First-principles data

film of largely disordered CaNb on amorphous Al2O3, interfacial oxygen 4.5 nm⁻² by r2SCAN (remark: a learned potential made the glass; this method failed its lab check) => Φm,eff 3.248 eV
amorphous In0.8Nb0.2O1.7/4H-SiC interface by r2SCAN (remark: a learned potential made the glass) => gate insulator density ρ_ins 6.025 g/cm^3, relative permittivity of the insulating film at optical frequencies 4.207
In0.6875Al0.3125P/In0.375Ga0.625As on InP(110) by HSE06 + spin-orbit coupling => conduction band offset of the second layer with respect to the first layer -0.584 eV, valence band offset of the first layer with respect to the second layer -0.553 eV, calculated band gap of the first layer 1.712 eV, calculated band gap of the second layer 0.575 eV
CuAu(101)/TaSi2(11−21) (C40 type) by r2SCAN+rVV10 => ideal work of separation 2.78 J/m^2, adhesion work (no more than twice the surface energy of the metal) 2.78 J/m^2, equilibrium contact angle 12 degrees, interface spacing 1.86 Å
NaCl-type ThGe(100)/β-Lu2Si2O7(010) interface by r2SCAN+rVV10 (remark: this method failed a lab check: work of separation) => ideal work of separation 1.57 J/m^2
cubic VN(100)/orthorhombic OsP2(101) interface by r2SCAN+rVV10 (remark: this method failed a lab check: work of separation) => ideal work of separation 1.81 J/m^2
hexagonal LaGa2(10-11) on an orthorhombic ScAlN2(110) [wurtzite (10-10)] substrate by r2SCAN+rVV10 with HSE06 band edges (remark: this method failed a lab check: a barrier's change between two metals on one substrate) => n-type SBH 1.70 eV, p-type SBH 2.51 eV
Ga0.75Al0.25Sb/AlSb heterostructure on AlSb(001) by HSE06 + spin-orbit coupling => conduction band offset of the second layer with respect to the first layer 0.381 eV, valence band offset of the first layer with respect to the second layer 0.383 eV, calculated band gap of the first layer 0.779 eV, calculated band gap of the second layer 1.543 eV